Computed values

HgCd2SSe2 (P1) by Stillinger-Weber (force field) → compression modulus 56 GPa
MgTa₂S₄ (Pnnm) by r2SCAN → compression modulus 100 GPa